Calculated properties

harmonic transition-state theory on optB88-vdW//rev-vdW-DF2 predicts that the reaction CH3OH* + F* → CH3O* + HF* on Mo(321) (remark: the same calculation in rev-vdW-DF2 missed its lab check on barriers) has a log10 of the forward rate constant in s⁻¹ at 200 °C, per site at unit coverages of 5.8, a log10 of the forward rate constant in s⁻¹ at 300 °C, per site at unit coverages of 7.0, a log10 of the forward rate constant in s⁻¹ at 400 °C, per site at unit coverages of 7.9 and a lg(k_rev/s⁻¹) at 300 °C, site-normalised, unit coverages of 9.5. r2SCAN+rVV10 predicts that a freestanding (101)-oriented nonpolar Pbcn HfO2 thin film with a thickness of 7 cation layers (Miller indices referred to a 4.9 × 5.7 × 5.2 Å cell, clean surface) (remark: this method missed its lab check) has a deviation of the cation interplanar spacing d_1,2 from its bulk value (planes indexed from the higher-vacuum-level surface) of -31.8 %, a deviation of the cation interplanar spacing d_2,3 from its bulk value (planes indexed from the higher-vacuum-level surface) of 16.0 %, a deviation of the cation interplanar spacing d_3,4 from its bulk value (planes indexed from the higher-vacuum-level surface) of -3.7 %, a deviation of the cation interplanar spacing d_4,5 from its bulk value (planes indexed from the higher-vacuum-level surface) of -1.4 %, a deviation of the cation interplanar spacing d_5,6 from its bulk value (planes indexed from the higher-vacuum-level surface) of 11.0 % and a deviation of the cation interplanar spacing d_6,7 from its bulk value (planes indexed from the higher-vacuum-level surface) of -20.9 %. transition-state theory on rev-vdW-DF2//r2SCAN+rVV10 gives the reaction [C6H5N]H* + SiH(NMe2)3 → [C6H5N]SiH(NMe2)2* + HNMe2 (SiH(NMe2)3 = tris(dimethylamino)silane) at a full inhibitor layer of aniline (bound by aniline → C6H6N* + ½ H2; 1.9 per nm²) on bare Ru(0001) (1.57 nm² cell, gas at 10 Pa) (remark: not checked against measurements; with estimated vibrations) a decadic logarithm of the rate coefficient in s⁻¹ for reaction out of the adsorbed state at 250 °C of 0.3. RPBE on r2SCAN geometries predicts that vacancy-mediated Mo diffusion in tetragonal Ta4N3 in No. 139 (ordered-alloy cell, substitutional defect at Ta as a complex with a Ta monovacancy) (remark: not checked against measurements) has a solute–vacancy binding energy (positive = attractive) of 0.06 eV. r2SCAN+rVV10 predicts that a substitutional Cr impurity at the Ge site (Cr_Ge) in cristobalite-like GeSe2 in No. 122 has a nearest-neighbor Cr-Se distance (charge state -2) of 2.46 angstrom and an off-center displacement of Cr (charge state -2) of 0.07 angstrom. DFT-r2SCAN predicts that missing N atom near the interface of a SiO2 film on GaN(1-100) (distance from interface 2 into GaN = 3.4 Å, 4 bonds to Ga) (remark: one site in one model; the same calculation in HSE06 missed its lab check) has an ε(+3/+1) − E_VBM, GaN of 0.00 eV and an ε(+1/0) − E_VBM, GaN of 2.28 eV. r2SCAN+rVV10 gives O3 adsorbed on a free monolayer of MoS2, with one top S in 16 missing (coverage 0.72 per nm², reacted: split into O (on Mo) and O2 (unbound), 1 O-O bond opened) (remark: not checked against measurements; other products may be lower) an E_ads for reactive adsorption from the gas phase (negative if exothermic) of -6.31 eV. rev-vdW-DF2 gives H–I bond scission in HI* to give H* and I* on Si-terminated tetragonal MoSi2(112) in the presence of 14.5 preadsorbed O per nm² (periodic surface cell of 1.24 square nanometres) (remark: this method missed its lab check on clean surfaces' barriers; the surface itself rearranges; the layer has a lower arrangement that the search missed; may include a further rebuilding of the surface; the products may have a lower form, or attract) a reverse activation barrier from the separately adsorbed products of 1.71 eV. DFT-PBEsol predicts that the band of the N-H stretch of hydrogen-bonded NH3 bonded to Ga (the 2nd highest in wavenumber of 3 such; 3 modes per cell) on GaN(0001) surface with 75% of the surface Ga sites terminated by NH2 and 25% by NH3 (slab model with a cell area of 1.0 nm²) (remark: the slab has an unscreened polarization field) has an intensity-weighted mean harmonic frequency of 2956 cm-1. DFT-HSE06 predicts that N on O's site in amorphous InGaZnO4 of low density (5.53 g/cm³) (at an O site originally bonded to Ga at 1.85 Å, Zn at 1.87 Å, Zn at 1.97 Å) (remark: a learned potential made the glass; not checked against measurements, and a related check on crystals missed; a single hole may be bound too weakly; one site in one model) has a U_eff of 0.99 eV. B3LYP-D4/C-PCM gives the third intermediate in the aqueous cleavage of the Si-C bond of SiF3-CH3 (a cluster model of a low-k organosilicate) by acid hydrolysis with H3O⁺ (3 further explicit waters, etchant at 1 mol/L, associative path; at this point: adduct) a Si-C bond distance (bond to the leaving group) of 1.847 angstrom, a Si-O bond length (entering group) of 2.019 angstrom and a ∠(new bond, bond to LG) of 87 °. DFT-PBEsol predicts that O-deficient monoclinic HfO2 (P21/c) with 1.56% of O sites vacant and uncompensated (constrained to polar-phase (001) (ε_biaxial = 0%), own most stable orientation, Hf32O63 per cell) (remark: not checked against measurements) has a computed electronic band gap (counting any defect levels) of 1.54 eV. RPBE//rev-vdW-DF2 gives the decomposition of surface-bound CH3C(CH)(CH3)NH2 to surface-bound CH3C(C)(CH3)NH2 and hydrogen adatom on Ir(111) an E_TS − E_IS, with the adsorbed reactant as initial state of 0.55 eV. r2SCAN+rVV10 predicts that TMSDMA on the clean Pd(111) surface (undissociated, 0.95 molecules/nm²) has a shortest bond from adsorbate N to surface Pd of 2.28 angstrom, a largest adsorption-induced change in Si-N bond length of 0.082 angstrom, a largest adsorption-induced change in C-N bond length of 0.030 angstrom and a largest adsorption-induced change in Si-C bond length of -0.018 angstrom. HSE06 ΔSCF on r2SCAN geometries predicts that a complex of a substitutional C impurity at the N site and a substitutional C impurity at the Si site (C_N–C_Si) in β-Si3N4 (charge +3, on the N site with 3 Si at 1.73 to 1.74 Å, atom: N with 1 C at 1.32 Å and 2 Si at 1.78 to 1.95 Å, 1.3 Å from the defect) (remark: such values missed their lab check) has a N 1s BE shift referenced to the same crystallographic site in the pristine host of 3.67 eV and a N 1s core-level binding energy shift relative to the average over N sites in the perfect crystal of 3.77 eV. ωB97X-D3(BJ) gives gaseous IrF(CO)⁺ (doublet, cation of: carbonylfluoroiridium) a zero-point vibrational energy (ZPVE) of 0.284 eV. optB88-vdW//r2SCAN+rVV10 predicts that the reaction Hf(NEtMe)4 → Hf(NEtMe)3* + NEtMe* (Hf(NEtMe)4 = tetrakis(ethylmethylamido)hafnium) at a full inhibitor layer of butanal (bound by butanal → C4H7O* + ½ H2; 4.0 per nm²), less one molecule per cell, on clean W(110) (1.48 nm² periodic slab model) (remark: not checked against measurements; from a constrained structure, not a true saddle) has an energy of the transition state with respect to the separated reactants of 2.49 eV, a barrier height measured from the adsorbed state of 3.84 eV and a ΔE_TS, inhibited minus uninhibited surface, each at its best site of 5.17 eV. rev-vdW-DF2 gives Al(EtCp) adsorbed on Al/Ni-terminated NiAl(110) (remark: this method missed its lab check on binding energies) a G_ads (harmonic), 10 Pa, 200 °C of -1.15 eV, a G_ads (harmonic), 10 Pa, 300 °C of -0.87 eV and a G_ads (harmonic), 10 Pa, 400 °C of -0.60 eV. r2SCAN+rVV10 predicts that wurtzite AlN with 4.17% B and 4.17% Y on the cation sublattice (unstressed, disorder represented by a single Al44B2Y2N48 quasirandom cell) has an average Z*_Born(N) for directions perpendicular to c of -2.57 e and a Z*_33(N), mean, with axis 3 along c of -2.71 e. harmonic transition-state theory on optB88-vdW//rev-vdW-DF2 gives RhCl(CO)2* + Si* → Rh(CO)2* + SiCl* on Rh(111) (remark: the same calculation in rev-vdW-DF2 missed its lab check on barriers) a log10 of the forward rate constant in s⁻¹ at 200 °C, per site at unit coverages of 8.4, a log10 of the forward rate constant in s⁻¹ at 300 °C, per site at unit coverages of 9.1, a log10 of the forward rate constant in s⁻¹ at 400 °C, per site at unit coverages of 9.7 and a lg(k_rev/s⁻¹) at 300 °C, site-normalised, unit coverages of 7.0. ωB97M-V/SMD//B3LYP-D4 with 12 explicit outer waters predicts that [OsO4(OH)2]²⁻ in aqueous solution (six-coordinate octahedral, total spin 0) has a mean sum of IAO partial charges on the outer water molecules of -0.59 e. DFT-PBEsol gives adsorbed atomic F on the (111) surface of Cu in Fm-3m (unreconstructed, with the A step (close-packed, with a square microfacet), on the vicinal (557) surface with terraces 12.4 Å wide, one F per 7.6 Å of step, with F at the step, bonded to 1 Cu of the step's edge) (remark: not checked against measurements; on a coarse k-mesh; may be a saddle) an energy above the most favorable binding site at the step of 0.58 eV. DFT-r2SCAN gives rhombohedral LiNbO3 in No. 161 (LiNbO3-type, uniaxial tension along [0001], other stress components relaxed) an effective elastic modulus of the slowest sound wave at tensile strain ε = 10% of 8.7 GPa. r2SCAN ΔSCF predicts that a substitutional Pt impurity at the Al site (Pt_Al) in α-Al2O3 (charge -3, atom: Al with 6 O at 1.77 to 2.24 Å, 3.0 Å from the defect) (remark: such values missed their lab check, which had only other elements) has an Al 2p core-level binding energy shift from the defect-free crystal of -1.43 eV, an initial-state term of ΔE_B(Al 2p) (defective minus perfect crystal) of -1.42 eV and a final-state term of the Al 2p CLS (referenced to the defect-free bulk) of -0.01 eV. scalar-relativistic MP2 gives an isolated pair of neutral As and Pt atoms (lowest electronic state found, relative to the separate atoms) (remark: not checked against measurements; lacks spin-orbit coupling, which matters here) a two-body interaction energy at 1.1 Å separation of 127.1 eV, a two-body interaction energy at 1.2 Å separation of 77.83 eV, a two-body interaction energy at 1.3 Å separation of 46.72 eV, a two-body interaction energy at 1.4 Å separation of 27.11 eV, a two-body interaction energy at 1.5 Å separation of 14.68 eV and a two-body interaction energy at 1.6 Å separation of 6.813 eV. HISS gives an O vacancy in amorphous In-Ga-Zn oxide (In:Ga:Zn = 1:3:6) (mean over samples) (remark: a learned potential made the glass; not checked against measurements) an activation energy for long-range migration out of the deepest trap site, charge +2 of 1.76 eV. rev-vdW-DF2 gives HfCp(NMe2)3 adsorbed on bare NiSi(010), in the setting Pnma, whose b is the shortest axis (coverage 0.44 per nm², intact) (remark: not checked against measurements; the thin slab distorts; the surface is metastable, as it has a lower form) an adsorption energy, defined as E(adsorbate/surface) − E(surface) − E(free adsorbate) of -2.01 eV. CCSD(T)//ωB97X-D3(BJ) gives the process AsOF2(g) + e⁻ → AsF2(g) + O⁺(g) + 2e⁻ (remark: not checked against measurements) a thermochemical reaction threshold ΔE(0 K) of 16.90 eV. DFT-HSE06 gives V_O + 2 H near the a-Al2O3/a-InGa3Zn2O8 interface (5.2 Å into the a-Al2O3 from interface 1) (remark: one site in one model; shallow levels aren't counted; the passivant doesn't stay bonded at the defect) a stable charge state at the a-InGa3Zn2O8 VBM of 4 e and a thermodynamically stable charge state for E_F at the a-InGa3Zn2O8 CBM of 2 e. DFT-r2SCAN predicts that the recoil ejection of SiCl from the surface of clean Si(100)-p(2×2) buckled-dimer surface after addition of 5.1 Cl atoms per nm² (1.18 nm² cell, 0 K, initial velocity along the outward normal given to the whole SiCl unit, which is anchored by 3 Si-Si bonds and whose Si sits 1.94 Å below the top atom) (remark: this method missed its lab check on differences between elements' cohesive energies) has an unrelaxed removal energy of neutral SiCl (all atoms fixed) of 6.15 eV. DFT-r2SCAN predicts that Gd-substituted wurtzite AlN (8.33% cation-site substitution) ((0001) layer under equibiaxial strain of -1%, one Al44Gd4N48 special quasi-random cell, domain-wall-free polarity inversion through the h-BN-like layered structure) (remark: the same calculation in r2SCAN+rVV10 missed its lab check; real films switch at far lower fields) has a forward intrinsic coercive field (maximum-slope estimate from the switching path) of 40.6 MV/cm and an ideal coercive field from the steepest point of the switching energy profile, backward of 40.5 MV/cm. DFT-HSE06 gives D019 MoRh3 in P63/mmc (r2SCAN structure) a v_F (Fermi-surface average) of 5.06 ×10⁵ m/s.